Computed values

compound & space group & system & functional & remark & result & experiment \\
\hline
GdLuTi$_{4}$Ir$_{4}$ & P4/mmm, tetragonal & (1,1) superlattice & HSE06 hybrid DFT & - & net magnetization 0.92 Bohr magnetons per atom & - \\
TiNbC & P$\bar{3}$m1, trigonal & (2,2) superlattice & MACE-MPA-0 (machine-learned potential) & - & bulk modulus K 169 GPa & - \\
scheelite-type CaMoO4 & I41/a & - & r2SCAN meta-GGA & - & average electron effective mass 2.73 m₀ & - \\
TaNbWAl & P4mm, tetragonal & (1,1) superlattice & PBEsol+DMFT & - & calculated energy band gap 0.00 eV & - \\
RuPSe & P21/c & - & SevenNet-l3i5 (machine-learned potential) & - & ΔE$_{f}$ -0.47 eV atom⁻¹ & - \\
Al2NbVO8 & F-43m & 1 + 1 superlattice & TASK & - & hole effective mass m$_{h}$* harmonically averaged over directions 1.630 m₀ & - \\
Hf4ZrTiN2 & Cmmm & 2 + 2 superlattice & HSE06 hybrid DFT & - & atomic volume 17.1 Å³ per atom & - \\
SiSe2 & Ibam & - & GW (G0W0 from r²SCAN) & - & calculated energy band gap 3.64 eV & SiSe2 (phase not stated): band gap = 2.4 eV \\
Sr2AgMg & P21/m & - & r2SCAN meta-GGA & - & ΔE$_{f}$ -0.14 eV atom⁻¹ & - \\
potassium niobate & P4mm, tetragonal & - & EV93 & - & median optical transition energy E$_{med}$ 5.602 eV & - \\
Sr$_{2}$Au & Fm$\bar{3}$m, cubic & - & rSCAN & - & density of states within about 0.4 eV of the Fermi energy 0.950 states/eV per atom & - \\
Au2ZnGeTe4 & I-4 & - & optPBE-vdW & - & atomic volume 31.4 Å³ per atom & - \\
YNiPtB$_{2}$C & Cmmm, orthorhombic & (2,2) superlattice & DFT (PBEsol) & - & ΔE$_{f}$ -0.60 eV atom⁻¹ & - \\
MgZnC3 & P2/m & 1 + 1 superlattice & revTPSS & doubtful: it includes the strain energy of another functional's geometry & ΔE$_{f}$ 0.34 eV atom⁻¹ & - \\
titanium monosulfide & P$\bar{6}$m2, hexagonal & - & PBEsol+DMFT & - & highest long-lived on-site d-electron moment in the paramagnetic (PM) phase 0.057 μB; largest instantaneous d-shell magnetic moment 1.580 μB; mass enhancement m*/m 1.192 & - \\
K2AlInSb2 & P2/m & 2 + 2 superlattice & HSE06 hybrid DFT & - & mass per unit volume 3.675 g cm⁻³; mean NN distance 3.010 Å; lattice constant a 8.174 Å; cell length b 4.564 Å; c-axis lattice parameter 11.39 Å; lattice parameter β (conventional cell) 99.71 ° & - \\